When the CoF6Pt (10-10) surface (space group R-3) (5.8-Å-thick slab) is calculated with HISS, the computed electronic band gap is 1.2 eV.

When the KNaPdSe2 (1 1 0) surface (space group Cmc21) (14.3-Å-thick slab) is calculated with HISS, the computed electronic band gap is 0.2 eV.

We ran HSE06 hybrid DFT on AlAs4Ga10InP8 (space group Cm) and found that its computed electronic band gap is 2.0 eV.

When the Pt2Sn3 (10-11) surface (space group R-3c) (8.3-Å-thick slab) is calculated with HSE06 hybrid DFT, the computed electronic band gap is 0.0 eV.

We ran HSE06 hybrid DFT on the (11-20) surface of Nb2CN (space group P-6m2) (6.0 Å film) and found that its computed electronic band gap is 0.0 eV.

Experimentally, La2Sb (I4/mmm) has a band gap of 0 eV (a metal, no gap). When La2Sb (space group P4/nmm) is calculated with HSE03, the computed electronic band gap is 0.0 eV.

When the BaGeRhSr (11-20) surface (space group R3m) (8.6-Å-thick slab) is calculated with HSEsol+SOC, the computed electronic band gap is 0.0 eV.

We ran HSE06 hybrid DFT on ordered In0.5GaSc0.5YN3 (space group Amm2) and found that its computed electronic band gap is 0.5 eV.

We ran DFT (PBEsol) on the ordered Zr0.5Ti0.5AsTe (1 0 0) surface (space group Imm2) (3.6-Å-thick slab) (remark: doubtful: the gap is so narrow that the bands may be crossed or inverted) and found that its computed electronic band gap is 0.1 eV.

When a freestanding sheet of MoS2TaTe2 (space group Pm) (3-layer) is calculated with HSE06 hybrid DFT, the computed electronic band gap is 0.0 eV.

We ran HSE06 hybrid DFT on a (100) surface slab of Ni5Pd7 (about 11 Å thick, with gold in place of the outermost nickel) and found that its computed electronic band gap is 0.0 eV.

We ran HSE06 hybrid DFT on the In5La4Y (1 1 0) surface (space group P4/mmm) (5.4-Å-thick slab) and found that its computed electronic band gap is 0.0 eV.

When the CrMo (0 1 0) surface (space group Cmmm) (12.8-Å-thick slab) is calculated with optB86b-vdW, the computed electronic band gap is 0.0 eV.

We ran HSE06 hybrid DFT on the Ag3MnS4 (1 0 0) surface (space group I-42m) (11.2-Å-thick slab) and found that its computed electronic band gap is 0.0 eV.

When the RuSn3Sr (1 0 0) surface (space group I4mm) (4.8-Å-thick slab) is calculated with TM, the computed electronic band gap is 0.0 eV.

When the ordered Ga1.5Al0.5NP (11-20) surface (space group R3m) (8.8-Å-thick slab) is calculated with vdW-DF3-opt2, the computed electronic band gap is 0.4 eV.